First-principles data

At the r²SCAN on HSE06 geometries level, interstitial copper paired with a barium substitutional on hafnium in monoclinic HfO₂ (P2₁/c) (charge +1, spin 1, about C1 symmetry, nucleus: O with 1 Cu at 1.93 Å and 3 Hf at 2.12 to 2.19 Å, 1.93 Å from the atom with the most spin) shows a ¹⁷O NQCC of -3.36 MHz and a Voronoi spin population of the atom of 0.112 electrons. According to G0W0@ωB97X-D3(BJ)//ωB97X-D3(BJ), gaseous NiH(dmap) (name: (1-dimethylamino-2-propoxo)hydridonickel) (remark: not checked against measurements) has a vertical ionization energy from occupied level 13 (counted from the HOMO, degenerate levels as one) of 12.3 eV, a vertical ionization energy from occupied level 14 (counted from the HOMO, degenerate levels as one) of 12.4 eV, a vertical ionization energy from occupied level 15 (counted from the HOMO, degenerate levels as one) of 12.6 eV, a vertical ionization energy from occupied level 16 (counted from the HOMO, degenerate levels as one) of 12.6 eV, a vertical ionization energy from occupied level 17 (counted from the HOMO, degenerate levels as one) of 12.9 eV and a vertical ionization energy from occupied level 18 (counted from the HOMO, degenerate levels as one) of 13.2 eV. At the binary-encounter-Bethe (BEB) theory on Hartree-Fock orbitals with an ωB97M-V threshold level, gaseous InMePh (name: methyl(phenyl)indium) (remark: this method missed its lab check) shows a σ_max (total electron-impact ionization) of 19.9 Å². At the r2SCAN meta-GGA level, an O atom (bonded to 2 In and 1 Ga; 3.44 Å from the defect) at an O vacancy holding one H (charge +1; as H on metal; the missing O was bonded to 2 In, 1 Ga and 1 Zn; nearest metals In at 2.0 Å, In at 2.1 Å, Ga at 2.7 Å, Zn at 2.9 Å and Zn at 3.0 Å) in amorphous In-Ga-Zn-O (In:Ga:Zn = 3:2:1) (remark: such values missed their lab check; a learned potential made the glass) shows a C_Q(¹⁷O) of 4.03 MHz and a quadrupolar asymmetry parameter η_Q of 0.45. At the HSE06-D3(BJ)//r²SCAN+rVV10 level, the etch step (*O)3SiF + CF2(g) → (*O)2SiF-CF2-*O (CF2 inserting into the Si-O back bond) on a-SiO₂ surface at a coverage of 4.1 F nm⁻² (r(Si–F) 1.56 Å, r(Si–O) 1.61, 1.62 and 1.64 Å in the initial state, scission of the 1.62 Å bond, 1.45 nm² cell) (remark: one edge is a state of the slab's back; one patch of a glass that a learned potential made; one site of one small amorphous model; the surface is metastable, as it has a lower form) shows a calculated initial thin-slab band gap including surface states of 7.63 eV, a highest occupied level of the slab relative to the vacuum level before reaction of -9.82 eV, an energy of the lowest unoccupied state of the initial slab, referenced to vacuum of -2.19 eV, a calculated electronic band gap of the thin slab in the transition structure, with surface states included of 6.12 eV and a calculated E_gap (thin slab, incl. surface states, products adsorbed) of 7.27 eV. At the r2SCAN meta-GGA level, an O atom (bonded to 3 In; to 4 In without the defect; 2.40 Å from the defect) at an O vacancy holding one H (charge +1; as H on metal; the missing O was bonded to 3 In and 1 Ga; nearest metals In at 2.5 Å, In at 2.5 Å, In at 2.7 Å, Ga at 2.7 Å and In at 3.0 Å) in amorphous In-Ga-O with In:Ga = 1:1 (remark: such values missed their lab check; a learned potential made the glass; includes a lasting rearrangement of the glass) shows a C_Q(¹⁷O) of 4.48 MHz and a quadrupolar asymmetry parameter η_Q of 0.52. At the HSE06 on r²SCAN geometries level, a Zn atom (bonded to 3 O at 1.88 to 1.93 Å) in amorphous In-Ga-Zn-O (In:Ga:Zn = 3:1:1) (defect-free quenched configuration #6) (remark: such values missed their lab check; a learned potential made the glass) shows a ⁶⁷Zn C_Q of 51.5 MHz. According to r2SCAN meta-GGA, a V_O–F complex near the m-HfO₂(001)/a-SiO₂ interface (distance to interface 1 = 2.5 Å, in m-HfO₂) (remark: one site in one model; not checked against measurements) has a passivation reaction energy (negative if exothermic) exchanging atoms with F2 molecules (Fermi level at mid-gap of monoclinic HfO2) of -5.59 eV and a passivation reaction energy (negative if exothermic) from HF, releasing 1/2 H2 (Fermi level at mid-gap of monoclinic HfO2) of -2.77 eV. At the RPBE + harmonic transition-state theory on rescaled rev-vdW-DF2 geometries and vibrations level, diffusion of subsurface O toward the Si-terminated tetragonal MoSi₂(112) surface (least strongly bound atom of the O adlayer (9.7 nm⁻², 8 per cell), from its lowest-energy site within 2.15 Å below the surface to its lowest-energy adsorption site, other adatoms remaining on the surface) (remark: not checked against measurements; the layer reconstructs the surface, and other reconstructions may be lower; a whole plane shifted sideways, so it may depend on the slab's size; metastable, as a structure with a displaced host atom lies over 1 eV lower) shows a log₁₀(k/s⁻¹) at 200 °C of 9.9, a log₁₀(k/s⁻¹) at 300 °C of 10.4 and a log₁₀(k/s⁻¹) at 400 °C of 10.8. At the HSE06 hybrid DFT level, an oxygen vacancy paired with a calcium substitutional on gallium in beta-Ga₂O₃ (C2/m) (4 O around the Ga site (mean 1.84 Å) and 3 Ga around the O site (mean 1.91 Å), M = 1 μ_B for charge +2, 0 μ_B for charge +1, charge +1 in its metastable form) (remark: from an extrapolated curve; such values missed their lab check) shows an E(q = +2, R_eq of q = +1) − E(q = +2, R_eq of q = +2) of 1.14 eV and a S (q = +2, from the q = +1 geometry) of 31. At the r2SCAN meta-GGA level, an O atom (bonded to 1 In and 3 Zn; 2.99 Å from the defect) at interstitial H (charge -1; as a hydroxyl; nearest metals Zn at 2.6 Å, Zn at 2.6 Å, In at 2.7 Å, In at 2.7 Å and Zn at 3.0 Å) in amorphous In-Zn-O with In:Zn = 1:1 (remark: such values missed their lab check; a learned potential made the glass; it may ionize in a larger cell; metals trap two of the electrons, and in HSE06 such forms are almost never as stable as charge +1; includes a lasting rearrangement of the glass) shows a C_Q(¹⁷O) of 2.38 MHz and a quadrupolar asymmetry parameter η_Q of 0.89. At the r²SCAN+rVV10 level, Fe4 cluster on Ir(111) (lowest-energy structure found, unreacted with the surface) (remark: this method missed its lab check) shows an E_b/n relative to isolated adatoms (positive = attractive) of 0.10 eV, a ΔE for detaching one adatom to infinite separation on the surface of 0.21 eV, a ΔE per atom relative to bulk metal of 0.27 eV, a mean adsorption energy per atom relative to free atoms (positive = exothermic) of 4.62 eV and an energy to split into supported clusters of 2 and 2 atoms of 0.40 eV.